Simulation summary

RbScO2 [P4/nmm] was studied in LAK, where its calculated VBM–CBM gap equals 4.2 eV. cubic GaN (-3% biaxial strain in the (110) plane, other dimensions held) was studied in HSE06, where its calculated VBM–CBM gap equals 3.3 eV. In the lab, unstrained GaN (cubic, F-43m) shows a band gap of 3.3 eV. CsRbAl2S4 [C2] (-1% uniaxial strain along [010]) was studied in vdW-DF3-opt1, where its calculated VBM–CBM gap equals 3.2 eV. Within vdW-DF, Mg2Y2ZnAu3 [I4mm] is found to have a calculated VBM–CBM gap of 0.0 eV. Pd5Ag [P4/mmm] was studied in HSE06, where its calculated VBM–CBM gap equals 0.0 eV. La2Ag4ZnIn3 [Amm2] was studied in HSE12, where its calculated VBM–CBM gap equals 0.0 eV. Within HSEsol, LaLuTa2O8 [C2] is found to have a calculated VBM–CBM gap of 5.6 eV. Within HSEsol, BeZnS2 [Pmc2_1] is found to have a calculated VBM–CBM gap of 4.2 eV. Nb4Mo3Pt [Pmmm] (+4.5% biaxial strain in the (001) plane) was studied in HSE06, where its calculated VBM–CBM gap equals 0.0 eV. Sr2PtZnN [P4/mmm] was studied in rev-vdW-DF2, where its calculated VBM–CBM gap equals 0.0 eV. Within HSE12s, SrInClBr2 [P21/m] (+2.4% biaxial strain in the (001) plane) is found to have a calculated VBM–CBM gap of 3.7 eV. Within LAK, Sn3Si2Ge [Imm2] is found to have a calculated VBM–CBM gap of 0.8 eV. MgCdIn4O8 [F-43m] was studied in sX-LDA, where its calculated VBM–CBM gap equals 2.8 eV. Sc2BiGaO [P4/mmm] was studied in HSE06, where its calculated VBM–CBM gap equals 0.0 eV. Within AM05, V3In [Pm-3n] is found to have a calculated VBM–CBM gap of 0.0 eV. In experiments on it, the band gap is 0 eV (A15, a metal, no gap). Cd3Cu2ZnO6 [C2] was studied in HSE06 (remark: doubtful), where its calculated VBM–CBM gap equals 1.8 eV.